Within WC, manganese(II) fluoride (P4$_{2}$/mnm, no. 136) (in the unit cell of NiF$_{2}$) is found to have a largest local magnetic moment (spin contribution) of 4.201 μB. Experiment gives unstrained MnF2 (rutile, P42/mnm) an ordered moment of 5 μB (for Mn).